First-principles data

IrPdTe4 (space group P2/m, monoclinic) / r²SCAN+rVV10 / E_exfol: 44.1 meV/Å² / energy cost per atom of exfoliating a layer: 205 meV/atom / monolayer density of states at the Fermi level: 0.50 per eV per atom / work function of the layer: 5.06 eV / out-of-plane distance between a layer's outermost nuclei: 2.95 Å
PdSO3 (space group P21/m) / r²SCAN+rVV10 / E_exfol: 15.6 meV/Å² / energy cost per atom of exfoliating a layer: 43 meV/atom / ionisation energy of the monolayer: 6.39 eV / electron affinity (EA) of a single layer: 4.74 eV
TlAgTeO3 (space group Iba2) / r²SCAN+rVV10 / E_exfol: 29.5 meV/Å² / energy cost per atom of exfoliating a layer: 69 meV/atom / ionisation energy of the monolayer: 5.12 eV
HfSeTe (space group P3m1, trigonal) / r²SCAN+rVV10 / E_exfol: 19.0 meV/Å² / energy cost per atom of exfoliating a layer: 82 meV/atom / work function difference ΔΦ between the two faces of the monolayer: 0.03 eV
RhBrCl2 (space group C2/m) / r²SCAN+rVV10 / E_exfol: 14.9 meV/Å² / energy cost per atom of exfoliating a layer: 59 meV/atom / ionisation energy of the monolayer: 6.68 eV / electron affinity (EA) of a single layer: 4.78 eV
CeS3 (space group P21/m) / r²SCAN+rVV10 / E_exfol: 17.9 meV/Å² / energy cost per atom of exfoliating a layer: 49 meV/atom / ionisation energy of the monolayer: 6.42 eV / electron affinity (EA) of a single layer: 5.57 eV
InTe (space group P63/mmc) / r²SCAN+rVV10 / E_exfol: 14.5 meV/Å² / energy cost per atom of exfoliating a layer: 58 meV/atom / ionisation energy of the monolayer: 5.70 eV
Br4MnSn (space group C2/m, monoclinic) / r²SCAN+U+rVV10 / E_exfol: 11.4 meV/Å² / energy cost per atom of exfoliating a layer: 56 meV/atom / exfoliation energy from a more stable stacking: 11.9 meV/Å² / ionisation energy of the monolayer: 6.30 eV